Within DFT-r2SCAN, CMg10N5O9TaTi4 [No. 156] is found to have a cell volume per atom of 10 Å³ per atom.
Within DFT-HSE06, Ge2MnO5 [No. 62] is found to have a cell volume per atom of 13 Å³ per atom.
Al3CoO6 [No. 146] was studied in DFT-r2SCAN, where its cell volume per atom equals 8 Å³ per atom.
Nb2S6TaTl2 [No. 155] was studied in r²SCAN+rVV10, where its cell volume per atom equals 22 Å³ per atom.